r2SCAN on HSE06 geometries gives the Si self-interstitial (Siᵢ) in low quartz (SiO₂) (charge +3, spin 1/2, about C1 symmetry, nucleus: O with 2 Si at 1.60 to 1.62 Å, 3.28 Å from the atom with the most spin) (remark: this charge is never the stable one; in a test radical the isotropic part was over 25% off the all-electron value) an isotropic ¹⁷O HFCC of -7.53 MHz and a ¹⁷O dipolar hyperfine coupling T (A∥ = a_iso + 2T) of -2.32 MHz.
DD-PBE0 on HSE06 geometries predicts that B at an interstitial site (Bᵢ) in monoclinic HfO₂ (charge +2, spin 1/2, about C1 symmetry, nucleus: O with 1 B at 1.44 Å and 3 Hf at 2.15 to 2.26 Å, 1.44 Å from the atom with the most spin) (remark: this charge is never the stable one) has an isotropic ¹⁷O HFCC of -33.7 MHz, a ¹⁷O dipolar hyperfine coupling T (A∥ = a_iso + 2T) of -10.8 MHz, a ¹⁷O quadrupole coupling constant of -2.93 MHz and a Voronoi spin population of the atom of 0.066 electrons.